Within DFT-r2SCAN, LuZnPO (R-3m, #166) is found to have a √⟨u²⟩ per Cartesian component for Lu at 298 K of 0.069 Å, a √⟨u²⟩ per Cartesian component for Zn at 298 K of 0.092 Å, a √⟨u²⟩ per Cartesian component for P at 298 K of 0.077 Å and a √⟨u²⟩ per Cartesian component for O at 298 K of 0.078 Å.

Within HSE06 + SOC, electron carriers in Sr6BiAl(BO3)6 (R-3, #148) (remark: The electrons are so heavy that they may hop rather than move in bands, which the calculation assumes) is found to have a maximum PF/τ at 300 K of 2.7 ×10¹⁰ W/(m K² s), a maximum PF/τ at 600 K of 1.6 ×10¹⁰ W/(m K² s) and a maximum PF/τ at 900 K of 1.1 ×10¹⁰ W/(m K² s).

Within HSE06 + SOC, electron carriers in magnesium indium selenide (MgIn2Se4) (R-3m, #166) is found to have a thermopower at 600 K for a doping level of 1e+18 cm⁻³ of -338 uV/K, a thermopower at 600 K for a doping level of 1e+19 cm⁻³ of -157 uV/K and a thermopower at 600 K for a doping level of 1e+20 cm⁻³ of -48 uV/K.

Within DFT-r2SCAN, SrCaMg2F8 (I-4, #82) is found to have a wavenumber of the most intense infrared band of 502 cm⁻¹, a band strength A of the most intense IR absorption of 962 km/mol, a total infrared absorption intensity of 3044 km/mol and a highest polar longitudinal optical phonon frequency of 601 cm⁻¹.

Holes in the valence band of beta-dicalcium silicate was studied in r²SCAN + SOC (remark: The holes are so heavy that they may hop rather than move in bands, which the calculation assumes), where its maximum PF/τ at 300 K equals 8.0 ×10¹⁰ W/(m K² s), its maximum PF/τ at 600 K equals 7.7 ×10¹⁰ W/(m K² s) and its maximum PF/τ at 900 K equals 8.1 ×10¹⁰ W/(m K² s).

Within r²SCAN + SOC, electron carriers in GaAlN2 (P3m1, #156) is found to have a thermopower at 300 K for a doping level of 1e+18 cm⁻³ of -315 uV/K, a thermopower at 300 K for a doping level of 1e+19 cm⁻³ of -137 uV/K and a thermopower at 300 K for a doping level of 1e+20 cm⁻³ of -36 uV/K.

Holes in CaVSbO6 (P-31c) was studied in r²SCAN + SOC, where its thermopower at 300 K for a doping level of 1e+18 cm⁻³ equals 796 uV/K, its thermopower at 300 K for a doping level of 1e+19 cm⁻³ equals 598 uV/K, its thermopower at 300 K for a doping level of 1e+20 cm⁻³ equals 400 uV/K and its thermopower at 300 K for a doping level of 1e+21 cm⁻³ equals 200 uV/K.

Ta2PdSe2S4 (C2/m) was studied in r²SCAN + SOC (remark: The undoped crystal's own electrons and holes change the coefficient by 10 μV/K or more up to 10²⁰ per cm³ at 300 K, up to 10²⁰ at 600 K and up to 10²¹ at 900 K, and the second set's often at heavier doping and lower temperature too. Those values, of which some even have their sign reversed, hang on the overlap, and on giving electrons and holes the same relaxation time. r2SCAN can close a real gap. HSE06 gives these bands no gap), where its undoped electrical conductivity over relaxation time along the third principal axis at 300 K equals 2.2 ×10¹⁸ per Ω m s, its undoped electrical conductivity over relaxation time along the third principal axis at 600 K equals 2.2 ×10¹⁸ per Ω m s and its undoped electrical conductivity over relaxation time along the third principal axis at 900 K equals 2.3 ×10¹⁸ per Ω m s.

Within DFT-r2SCAN, Ti2Ru3Sb2 (R3m, #160) (temp. 600 K) is found to have a third-order force as a percentage of the second-order force for classical thermal displacements of 19, a percentage of the inverse lifetime of heat-carrying phonons due to four-phonon collisions of 6 and an off-diagonal contribution to lattice thermal conductivity in percent of 3.

Within DFT-r2SCAN, PrRhO3 (Pnma, #62) (temp. 600 K) is found to have a phonon frequency at 50% of cumulative κ_lat (grain size 100 nm) of 82 cm⁻¹ and a phonon frequency at 90% of cumulative κ_lat (grain size 100 nm) of 236 cm⁻¹.

Electron carriers in Li2ZnSn (Fm-3m, #225) was studied in r²SCAN + SOC (remark: The undoped crystal's own electrons and holes change the coefficient by 10 μV/K or more up to 10²¹ per cm³ at 300 K, up to 10²¹ at 600 K and up to 10²¹ at 900 K, and the second set's often at heavier doping and lower temperature too. Those values, of which some even have their sign reversed, hang on the overlap, and on giving electrons and holes the same relaxation time. r2SCAN can close a real gap. HSE06 gives these bands no gap), where its thermopower at 300 K for a doping level of 1e+18 cm⁻³ equals 2 uV/K, its thermopower at 300 K for a doping level of 1e+19 cm⁻³ equals 2 uV/K, its thermopower at 300 K for a doping level of 1e+20 cm⁻³ equals 2 uV/K and its thermopower at 300 K for a doping level of 1e+21 cm⁻³ equals 2 uV/K.

3R-MoTe2 (R3m) was studied in r²SCAN and r²SCAN+rVV10, where its static k value equals 17. As measured, MoTe2 (2H, P63/mmc) has a static permittivity of 22.3 (in the basal plane, infrared reflectivity).